Formula; Space group; Case; Theory; Remark; Result
TaW7; Cmmm; -; DFT-r2SCAN; -; B_0 305 GPa
Rh4Sb4SeS3; R3, rhombohedral; under biaxial strain of +3% in the (0001) plane, other dimensions fixed; DFT-PBEsol; doubtful; effective mass of electrons 0.36 m_0
C4H10; P2_1/c, monoclinic; -; rVV10; doubtful; effective mass of electrons 1.93 m_0
ZnCl2; -; 2D sheet, both in-plane lattice constants changed by +1.5%; HSEsol; -; calculated energy band gap 6.10 eV